Calculated properties

Within GLLB-SC, MoSSe (space group P-6m2) (+2% biaxial strain in the (0001) plane) is found to have a mean electron effective mass of 0.56 m_e.
LiBiMoO6 (space group Imma) was studied in GGA-PBEsol, where its mean electron effective mass equals 1.07 m_e.
Within PW91, ScGe₂TaO₆ (space group Fm3̄m, #225) is found to have a mean electron effective mass of 0.29 m_e.
ZrPCl (space group P4̄m2, #115) was studied in TPSS, where its mean electron effective mass equals 0.25 m_e.
wurtzite BN was studied in non-SCC DFTB (tight binding), where its mean electron effective mass equals 0.74 m_e.
CdMg₃O₄ (space group Pm3̄m, #221) was studied in AM05, where its mean electron effective mass equals 0.26 m_e.
MgHg2ZnS4 (space group P3m1) was studied in PBE+D3, where its mean electron effective mass equals 0.10 m_e.
Within WC, Rb2K3Cl5 (space group C2/m) is found to have a mean electron effective mass of 0.38 m_e.
KBiHf2O6 (space group Amm2) (+1.5% biaxial strain in the (100) plane, other dimensions held) was studied in GGA-PBEsol (remark: doubtful), where its mean electron effective mass equals 1.12 m_e.
CdCu₂SiSe₄ (space group I4̄, #82) was studied in GGA-PBEsol, where its mean electron effective mass equals 0.06 m_e.
Within r²SCAN+rVV10, Mo₃WSe₂Te₆ (space group Imm2, #44) is found to have a mean electron effective mass of 0.76 m_e.
TiSi3O8 (space group C2/m) was studied in revTPSS (remark: doubtful), where its mean electron effective mass equals 2.41 m_e.
Cd₃Pb₂S₄Se (space group Imm2, #44) was studied in GGA-PBEsol, where its mean electron effective mass equals 1.18 m_e.
Within PBE+D3(BJ), SbSeI (space group Pnma, #62) is found to have a mean electron effective mass of 0.26 m_e.
wolframite-type WMgO₄ (space group P2/c, #13) (ε_biax = -1% in the (010) plane) was studied in mBJ, where its mean electron effective mass equals 2.48 m_e.
A sheet of WMoSe4 (+1.6% biaxial strain in its plane) was studied in GFN1-xTB (tight binding), where its mean electron effective mass equals 0.53 m_e.
In experiments on unstrained TiO2 (anatase, I41/amd), the electron mass is 1 m_e (smallest effective mass, slightly oxygen-deficient). Within GGA-PBEsol, TiO2 (space group Fm-3m) (on the lattice of HfO2) is found to have a mean electron effective mass of 0.85 m_e.
MgNa₂Se₂ (space group Ibam, #72) (-1.2% uniaxial strain parallel to [001]) was studied in DFT-LDA, where its mean electron effective mass equals 0.20 m_e.
BaAg2TiTe4 (space group Cmm2) (at 4 GPa) was studied in GGA-PBE, where its mean electron effective mass equals 0.61 m_e.
pre-perovskite TiPbO₃ (space group I4/m, #87) (+1% uniaxial strain parallel to [110]) was studied in GGA-PBE, where its mean electron effective mass equals 1.10 m_e.
Within GGA-PBEsol, Al₂GaInN₄ (space group Pm, #6) ((010)-plane biaxial strain: +2.25%, cell clamped out of plane) is found to have a mean electron effective mass of 0.17 m_e.
PbHfCaSrO₆ (space group F4̄3m, #216) was studied in GGA-PBEsol, where its mean electron effective mass equals 0.31 m_e.
InK₃Cl₆ (space group Fm3̄m, #225) (external pressure of 3 GPa) was studied in r²SCAN, where its mean electron effective mass equals 0.50 m_e.
Sn₂ZnHgO₆ (space group R3, #146) (ε_biax = +1.2% in the (0001) plane) was studied in GGA-PBEsol, where its mean electron effective mass equals 0.11 m_e.